First-principles data

## hydroxylated monoclinic HfO<sub>2</sub>(-111) surface (2.3 terminal OH/nm², 2.3 bridging OH/nm²), surface Hf atom (bonded to 7 O; 1.6 Å below the adsorbate-free surface's top heavy atom) beside intact adsorbed acetone, 0.76 nm⁻² coverage
r2SCAN ΔSCF on r2SCAN+rVV10 geometries results
remark: its lab check passed, but had no case like this; its calibration, in a metal, may not carry over; a bond of the surface opens; less sure for a transition metal in a compound
Hf 4f7/2 core-level binding energy (CLBE, from the surface's pre-adsorption vacuum level, aligned to one measured peak): 21.61 eV

## (101) surface of α-cristobalite SiO<sub>2</sub> with a single-silanol density of 4.9 nm⁻², Hf atom (in C12H30HfN3; bonded to 3 N, and to 2 O of the surface) of the adsorbed product of the step O-H* + Hf(NEt2)4 → O-Hf(NEt2)3* + HNEt2, 0.61 nm⁻² coverage
r2SCAN ΔSCF on r2SCAN+rVV10 geometries results
remark: its lab check passed, but had no case like this; its calibration, in a metal, may not carry over; the product may have lower forms; less sure for a transition metal in a compound
Hf 4f7/2 core-level binding energy (CLBE, from the surface's pre-adsorption vacuum level, aligned to one measured peak): 20.87 eV